Computed values

| Compound | Symmetry | Theory | Incompressibility [GPa] |
|---|---|---|---|
| MoPt2Cu | P4/mmm | DFT (r2SCAN) | 245 |
| CaTi2Rh3 | P4/mmm | DFT (r2SCAN) | 131 |
| Mn3Pd20P6 | Fm-3m | DFT (r2SCAN) | 169 |
| triclinic Mg2Ga5Al2 | P-1 | DFT (r2SCAN) | 56 |
| monoclinic Sc2Mn3Ir | C2/m | DFT (r2SCAN) | 101 |
| monoclinic Sr2CaLaTe4 | P2/m | r2SCAN+rVV10 | 43 |
| monoclinic Sr3B2S6 | C2/c | DFT (r2SCAN) | 39 |
| cubic Sr2PdHfO6 | Fm-3m | DFT (r2SCAN) | 176 |
| orthorhombic BiIn3Te4 | Immm | r2SCAN+rVV10 | 47 |
| tetragonal Ba4Fe3O10 | I4/mmm | r2SCAN+U | 121 |
| tetragonal CaY2Rh2 | P4/mbm | DFT (r2SCAN) | 79 |
| TiCoNiIr | Pmmm | DFT (r2SCAN) | 225 |
| orthorhombic LaPt2Al5 | Immm | DFT (r2SCAN) | 108 |
| Ba2AlWO6 | I4/mmm | r2SCAN+U | 175 |
| vacancy-ordered double perovskite Cs2SnCl6 | Fm-3m | r2SCAN+rVV10 | 16 |
| tetragonal TiNb2V | P4/mmm | DFT (r2SCAN) | 135 |